Computed values

At the ωB97M-V/SMD//B3LYP-D4 with 12 explicit outer waters level, the 2H⁺/2e⁻ reduction of [SnF(OH)4(H2O)]⁻ to [SnF(OH)2]⁻ and 3 H2O in water (remark: the method's mean absolute error on like measurements is 0.19 V) shows a standard reduction potential vs SHE of 0.00 V.

At the r²SCAN-D4/SMD//B3LYP-D4 with no outer waters level, the aqueous half-reaction [MoOF2(OH)2]⁻ + H2O + H⁺ + e⁻ ⇌ [MoF2(OH)3(H2O)]⁻ (remark: the same calculation in ωB97M-V/SMD missed its lab check; the method's mean absolute error on like measurements is 0.26 V) shows a standard reduction potential vs SHE of -0.84 V.

According to r²SCAN-D4/SMD//B3LYP-D4 with no outer waters and a literature proton hydration energy, the aqueous half-reaction [RuO4] + e⁻ ⇌ [RuO4]⁻ (remark: the same calculation in ωB97M-V/SMD missed its lab check; the method's mean absolute error on like measurements is 0.26 V) has a standard reduction potential vs SHE of 0.77 V.

At the r²SCAN-D4/SMD//B3LYP-D4 with 12 explicit outer waters level, the aqueous half-reaction [Co(H2O)6]³⁺ + e⁻ ⇌ [Co(H2O)6]²⁺ (remark: the method's mean absolute error on like measurements is 0.30 V) shows a standard reduction potential vs SHE of 1.13 V.

According to r²SCAN-D4/SMD//B3LYP-D4 with no outer waters and a literature proton hydration energy, the aqueous half-reaction [Cu(C3H4N2)(H2O)4]²⁺ + e⁻ ⇌ [Cu(C3H4N2)(H2O)2]⁺ + 2 H2O (ligand, in any protonation state: imidazole) (remark: the same calculation in ωB97M-V/SMD missed its lab check; the method's mean absolute error on like measurements is 0.26 V) has a standard reduction potential vs SHE of 0.48 V.

According to ωB97M-V/C-PCM//B3LYP-D4 with no outer waters, the aqueous half-reaction [RuOF5]⁻ + 2 H⁺ + 2 e⁻ ⇌ [RuF5(H2O)]⁻ (remark: the same calculation in ωB97M-V/SMD missed its lab check; a closed shell was kept, though an open one is lower) has a standard reduction potential vs SHE of 1.85 V.

According to ωB97M-V/SMD//B3LYP-D4 with no outer waters and a literature proton hydration energy, the aqueous half-reaction [Fe(C2H3N3)(H2O)5]³⁺ + e⁻ ⇌ [Fe(C2H3N3)(H2O)5]²⁺ (ligand, in any protonation state: 1,2,4-triazole) (remark: this method missed its lab check; the method's mean absolute error on like measurements is 0.49 V) has a standard reduction potential vs SHE of 1.97 V.

According to r²SCAN-D4/SMD//B3LYP-D4 with 12 explicit outer waters, the aqueous half-reaction [VOCl(H2O)4]⁺ + e⁻ ⇌ [VCl(OH)2(H2O)3] (remark: the method's mean absolute error on like measurements is 0.30 V) has a standard reduction potential vs SHE of -0.01 V.

According to ωB97M-V/C-PCM//B3LYP-D4 with no outer waters and a literature proton hydration energy, the aqueous half-reaction [Mn(NH3)(H2O)5]³⁺ + H2O + e⁻ ⇌ [Mn(NH3)(H2O)6]²⁺ (remark: the same calculation in ωB97M-V/SMD missed its lab check) has a standard reduction potential vs SHE of 2.58 V.

At the ωB97M-V/SMD//B3LYP-D4 with no outer waters and a literature proton hydration energy level, the aqueous half-reaction [RuF2(H2O)4]²⁺ + e⁻ ⇌ [RuF2(H2O)4]⁺ (remark: this method missed its lab check; the method's mean absolute error on like measurements is 0.49 V) shows a standard reduction potential vs SHE of 1.99 V.

According to ωB97M-V/SMD//B3LYP-D4 with no outer waters and a literature proton hydration energy, the aqueous half-reaction [Pd(OH)2(H2O)4]²⁺ + 2 e⁻ ⇌ [Pd(OH)2(H2O)2] + 2 H2O (remark: this method missed its lab check; the method's mean absolute error on like measurements is 0.49 V) has a standard reduction potential vs SHE of 1.92 V.

At the ωB97M-V/SMD//B3LYP-D4 with no outer waters and a literature proton hydration energy level, the aqueous half-reaction [Sn(H2O)6]⁴⁺ + 2 e⁻ ⇌ [Sn(H2O)5]²⁺ + H2O (remark: this method missed its lab check; the method's mean absolute error on like measurements is 0.49 V) shows a standard reduction potential vs SHE of 1.49 V.

According to LC-ωPBE-D3(BJ)/SMD//B3LYP-D4 with no outer waters, the aqueous half-reaction [MoOF5(OH)]²⁻ + H⁺ + e⁻ ⇌ [MoOF5]²⁻ + H2O (remark: the same calculation in ωB97M-V/SMD missed its lab check; the method's mean absolute error on like measurements is 0.44 V) has a standard reduction potential vs SHE of 1.74 V.

At the ωB97M-V/SMD//B3LYP-D4 with no outer waters level, the aqueous half-reaction [Mn(OH)4(H2O)2]⁻ + H⁺ + e⁻ ⇌ [Mn(OH)3(H2O)]⁻ + 2 H2O (remark: this method missed its lab check; the method's mean absolute error on like measurements is 0.49 V; a structure keeps a stray imaginary mode) shows a standard reduction potential vs SHE of 0.51 V.

According to PBE0-D3(BJ)/SMD//B3LYP-D4 with 12 explicit outer waters, the aqueous half-reaction [Sb(OH)4(H2O)2]⁺ + 2 H⁺ + 2 e⁻ ⇌ [Sb(OH)2(H2O)2]⁺ + 2 H2O (remark: the method's mean absolute error on like measurements is 0.19 V) has a standard reduction potential vs SHE of 0.71 V.

According to LC-ωPBE-D3(BJ)/SMD//B3LYP-D4 with no outer waters and a literature proton hydration energy, the aqueous half-reaction [Cu(NH3)3(H2O)2]²⁺ + e⁻ ⇌ [Cu(NH3)3]⁺ + 2 H2O (remark: the same calculation in ωB97M-V/SMD missed its lab check; the method's mean absolute error on like measurements is 0.44 V) has a standard reduction potential vs SHE of 0.52 V.

According to ωB97M-V/SMD//B3LYP-D4 with no outer waters and a literature proton hydration energy, the aqueous half-reaction [RuF4(H2O)2]⁻ + e⁻ ⇌ [RuF4(H2O)2]²⁻ (remark: this method missed its lab check; the method's mean absolute error on like measurements is 0.49 V) has a standard reduction potential vs SHE of -1.14 V.

According to ωB97M-V/C-PCM//B3LYP-D4 with no outer waters and a literature proton hydration energy, the aqueous half-reaction [Ti(H2O)7]⁴⁺ + e⁻ ⇌ [Ti(H2O)6]³⁺ + H2O (remark: the same calculation in ωB97M-V/SMD missed its lab check) has a standard reduction potential vs SHE of 3.35 V.

According to LC-ωPBE-D3(BJ)/SMD//B3LYP-D4 with no outer waters and a literature proton hydration energy, the aqueous half-reaction [Co(C3H4N2)(H2O)5]³⁺ + e⁻ ⇌ [Co(C3H4N2)(H2O)5]²⁺ (ligand, in any protonation state: pyrazole) (remark: the same calculation in ωB97M-V/SMD missed its lab check; the method's mean absolute error on like measurements is 0.44 V) has a standard reduction potential vs SHE of 2.44 V.

At the r²SCAN-D4/SMD//B3LYP-D4 with 12 explicit outer waters level, the aqueous half-reaction [Ni(OH)2(H2O)4]⁺ + e⁻ ⇌ [Ni(OH)2(H2O)4] (remark: the method's mean absolute error on like measurements is 0.30 V) shows a standard reduction potential vs SHE of 1.20 V.

According to LC-ωPBE-D3(BJ)/SMD//B3LYP-D4 with no outer waters and a literature proton hydration energy, the aqueous half-reaction [SnF3(H2O)3]⁺ + 2 e⁻ ⇌ [SnF3]⁻ + 3 H2O (remark: the same calculation in ωB97M-V/SMD missed its lab check; the method's mean absolute error on like measurements is 0.44 V) has a standard reduction potential vs SHE of 0.36 V.

According to ωB97M-V/SMD//B3LYP-D4 with no outer waters, the aqueous half-reaction [MoO2F3(OH)]²⁻ + H⁺ + e⁻ ⇌ [MoOF3(OH)2]²⁻ (remark: this method missed its lab check; the method's mean absolute error on like measurements is 0.49 V) has a standard reduction potential vs SHE of 0.30 V.

According to ωB97M-V/SMD//B3LYP-D4 with 12 explicit outer waters, the one-electron reduction of [VO(OH)(H2O)4]⁺ to [V(OH)2(H2O)4]⁺ with uptake of one H⁺ in water (remark: the method's mean absolute error on like measurements is 0.19 V) has a standard reduction potential vs SHE of 0.64 V.

According to PBE0-D3(BJ)/SMD//B3LYP-D4 with no outer waters and a literature proton hydration energy, the aqueous half-reaction [Cu(C6H4NO2)(H2O)4]⁺ + e⁻ ⇌ [Cu(C6H4NO2)(H2O)] + 3 H2O (ligand, in any protonation state: picolinate) (remark: the same calculation in ωB97M-V/SMD missed its lab check; the method's mean absolute error on like measurements is 0.38 V; a structure keeps a stray imaginary mode) has a standard reduction potential vs SHE of 0.23 V.

According to LC-ωPBE-D3(BJ)/SMD//B3LYP-D4 with no outer waters, the aqueous half-reaction [WO2(OH)2(H2O)2] + H⁺ + e⁻ ⇌ [WO(OH)3(H2O)2] (remark: the same calculation in ωB97M-V/SMD missed its lab check; the method's mean absolute error on like measurements is 0.44 V) has a standard reduction potential vs SHE of -0.42 V.

According to LC-ωPBE-D3(BJ)/SMD//B3LYP-D4 with no outer waters and a literature proton hydration energy, the aqueous half-reaction [RuF(OH)(H2O)4]²⁺ + e⁻ ⇌ [RuF(OH)(H2O)4]⁺ (remark: the same calculation in ωB97M-V/SMD missed its lab check; the method's mean absolute error on like measurements is 0.44 V) has a standard reduction potential vs SHE of 1.50 V.

At the ωB97M-V/SMD//B3LYP-D4 with no outer waters and a literature proton hydration energy level, the aqueous half-reaction [Cu(C3H4N2)2(H2O)4]²⁺ + e⁻ ⇌ [Cu(C3H4N2)2]⁺ + 4 H2O (ligand, in any protonation state: imidazole) (remark: this method missed its lab check; the method's mean absolute error on like measurements is 0.49 V) shows a standard reduction potential vs SHE of 0.92 V.

At the ωB97M-V/SMD//B3LYP-D4 with no outer waters and a literature proton hydration energy level, the aqueous half-reaction [Pd(OH)3(H2O)3]⁺ + 2 e⁻ ⇌ [Pd(OH)3(H2O)]⁻ + 2 H2O (remark: this method missed its lab check; the method's mean absolute error on like measurements is 0.49 V) shows a standard reduction potential vs SHE of 1.36 V.

At the r²SCAN-D4/SMD//B3LYP-D4 with no outer waters and a literature proton hydration energy level, the aqueous half-reaction [Fe(C6H5N3)(H2O)5]³⁺ + e⁻ ⇌ [Fe(C6H5N3)(H2O)5]²⁺ (ligand, in any protonation state: benzotriazole) (remark: the same calculation in ωB97M-V/SMD missed its lab check; the method's mean absolute error on like measurements is 0.26 V) shows a standard reduction potential vs SHE of 1.14 V.

According to LC-ωPBE-D3(BJ)/SMD//B3LYP-D4 with no outer waters and a literature proton hydration energy, the aqueous half-reaction [VOCl2(OH)(H2O)2] + e⁻ ⇌ [VOCl2(OH)(H2O)]⁻ + H2O (remark: the same calculation in ωB97M-V/SMD missed its lab check; the method's mean absolute error on like measurements is 0.44 V) has a standard reduction potential vs SHE of 1.28 V.

At the ωB97M-V/SMD//B3LYP-D4 with no outer waters and a literature proton hydration energy level, the aqueous half-reaction [MoF2(OH)2(H2O)2] + e⁻ ⇌ [MoF2(OH)2(H2O)2]⁻ (remark: this method missed its lab check; the method's mean absolute error on like measurements is 0.49 V) shows a standard reduction potential vs SHE of -0.68 V.

According to r²SCAN-D4/SMD//B3LYP-D4 with no outer waters, the one-electron reduction of [Ru(OH)2(H2O)4]⁺ to [Ru(OH)(H2O)5]⁺ with uptake of one H⁺ in water (remark: the same calculation in ωB97M-V/SMD missed its lab check; the method's mean absolute error on like measurements is 0.26 V) has a standard reduction potential vs SHE of -0.52 V.